Calculated properties

Crystal, System, Functional, Remark, "Overall barrier (largest rise from any state to a later one, desorption included) [eV]"
fluorinated α-Al2O3 (0001) surface with an F coverage of 15.3 nm⁻², "ligand transfer F* + TiCl4 → Cl* + TiFCl3, which hands Cl to a top Al atom (originally bonded to 3 O and 3 F; already with 2 Cl in place of as many F), surface area of 1.37 nm² per cell", rev-vdW-DF2//r2SCAN+rVV10, r2SCAN+rVV10 missed its lab check on barriers; a higher saddle may lie on the way; a lower path may exist; a surface atom is also pulled from its site; the product has a lower form; the saddle may be that of another motion, 2.04